compound; space group; system; theory; remark; result
Hf2Zr5C7; R-3m; neutral Hf vacancy, 42-atom cell; r²SCAN; -; density of states within about 0.4 eV of the Fermi level 0.257 states/eV per atom
Bi3AsSe2; C2/c, No. 15; neutral bismuth vacancy (V_Bi) (site 2 of 2), supercell of 36 atoms; HSE06; doubtful: the cells may differ in a second way, such as a distortion that only some of them made, so their differences needn't come from the stated change; density of states within about 0.4 eV of the Fermi level 0.321 states/eV per atom
Sc5SiSe4; I4/m, No. 87; -; r²SCAN; -; density of states within about 0.4 eV of the Fermi level 0.474 states/eV per atom
CuCo2Ge2; P2/c; Al substituting for Co (11-fold site), 1 in 12; r2SCAN+rVV10; -; "density of states within about 0.4 eV of the Fermi level 0.456 states/eV per atom; spin polarisation near the Fermi level -5.18 %; net spin moment of the cell 4.152 μB; largest spin moment on one atom 0.884 μB"